Computed values

Task: estimate the r2SCAN meta-GGA result for the (010) surface of Rh3Zn2Al (Cmmm) (12.6 Å film).
Answer: calculated band gap 0.00 eV

Task: estimate the r2SCAN meta-GGA result for NaAlSe2 (I-42d).
Answer: calculated band gap 3.34 eV

Q: What does r2SCAN+rVV10 give for CaMnIrGe2 (I-4m2)?
A: The calculated band gap is 0.00 eV.

Task: estimate the r2SCAN+SOC result for the (001) facet of TaIr2 (I4_1/amd) (12.0 Å film).
Answer: calculated band gap 0.00 eV

Task: estimate the HSEsol result for K2SnBr4 (C2/m).
Answer: calculated band gap 3.03 eV

Task: estimate the r2SCAN meta-GGA result for ordered Sc8Se0.5S0.5 (P-62m).
Answer: calculated band gap 0.00 eV

Q: What does HISS+SOC give for the (100) facet of Ni2GaGe2 (Pmmn) (4.0 Å film)?
A: The calculated band gap is 0.00 eV.

Q: What does HSE06 hybrid DFT give for Pt2AgGa2 (P4/mbm)?
A: The calculated band gap is 0.00 eV.